With RPBE//rev-vdW-DF2, we obtain for the reaction Ti(N(CH3)2)4(g) + 2 SiH3CH3(g) → TiSi2(s) + 4 CH3NCH2(g) + 4 H2(g) + 2 CH4(g) (remark: this method missed its lab check, putting depositions too far uphill) a ΔE_rxn (electronic) of 3.33 eV, a ΔG_rxn (200 °C, each gas at 1 bar) of -1.56 eV, a ΔG_rxn (300 °C, each gas at 1 bar) of -2.45 eV and a ΔG_rxn (400 °C, each gas at 1 bar) of -3.34 eV. With r2SCAN, we obtain for Al incorporated on the Sn sublattice in cassiterite (tin dioxide) (q = -1) an O Bader charge (mean of 6 atoms, 2.0 Å from defect centre) of -1.36 e, a Sn Bader charge (mean of 2 atoms, 3.1 Å from defect centre) of 2.56 e, an O Bader charge (mean of 4 atoms, 3.6 Å from defect centre) of -1.29 e and a Sn Bader charge (mean of 3 atoms, 3.7 Å from defect centre) of 2.56 e.